Computed values

Q: What does r2SCAN+rVV10 give for Zr2Si2Te4Se3 (space group P-1)?
A: The bulk modulus B0 is 22 GPa.

Task: estimate the DFT-r2SCAN result for Ca5Si4B30 (space group Pmma).
Answer: bulk modulus B0 139 GPa

Q: What does DFT-r2SCAN give for VMn4N5 (space group I4/mmm)?
A: The bulk modulus B0 is 229 GPa.

Task: estimate the r2SCAN+rVV10 result for ternary skutterudite Rh2Ge3Se3 (space group R-3).
Answer: bulk modulus B0 115 GPa